Calculated properties

LuCo2Si2 (I4/mmm)
functional: r2SCAN meta-GGA
bulk modulus: 167 GPa

PbCdBr4 (P2/c)
functional: r2SCAN+rVV10
bulk modulus: 18 GPa

ScPt5Ga2 (I4/mmm)
functional: r2SCAN meta-GGA
bulk modulus: 209 GPa

triclinic Pb2MgZn7Sn2O8 (P1, triclinic)
functional: r2SCAN+rVV10
bulk modulus: 76 GPa

monoclinic KMo2O5 (C2/m, monoclinic)
functional: r2SCAN meta-GGA
bulk modulus: 110 GPa

trigonal CuNiTe2 (P-3m1, trigonal)
functional: r2SCAN meta-GGA
bulk modulus: 91 GPa

tetragonal ScHf2InN (P4/mmm, tetragonal)
functional: r2SCAN meta-GGA
bulk modulus: 141 GPa

rhombohedral CaCdO2 (R-3m, rhombohedral)
functional: r2SCAN meta-GGA
bulk modulus: 131 GPa